* AsPd (space group P6_3/mmc): PBEsol computed band gap 0.00 eV
* BaHfN2 (space group P4/nmm): r²SCAN+rVV10 computed Kane energy EP of the lowest direct interband transition 2.20 eV
* BaCoH8Mg2 (space group R-3m): r²SCAN+rVV10 theoretical density 3.54 g cm⁻³, E_hull (compound itself excluded from the hull) 17 meV/atom, crystal binding energy relative to isolated atoms 2.86 eV per atom, density of states at the Fermi level 0.06 per eV per atom
* ScInS3 (space group R-3): r²SCAN+rVV10 volume per atom 21.5 Å³/atom
* Ag2CaCdCl6 (space group R-3), temperature: 300: PET-OMAD, anharmonic (SCPH), static frequency at 300 K (on a structure that the potential relaxed and DFT didn't) static frequency of the lowest Γ-point optical phonon at 300 K from SCPH with a machine-learned potential 26 1/cm
* AuSnSb (space group P213): r²SCAN spectrally averaged (700–1350 nm) volume-normalised absorption of a small nanosphere in water 3.0 μm² per μm³, spectrally averaged (400–700 nm) volume-normalised absorption of a small nanosphere in water 9.1 μm² per μm³
* BaH7NaOs (space group C222_1): PBEsol theoretical density 4.82 g cm⁻³
* BI4Li (space group I-4): r²SCAN+rVV10 maximum longitudinal thickness-mode coupling k_t² 0.3 %, maximum longitudinal piezoelectric modulus e_max 0.05 C/m²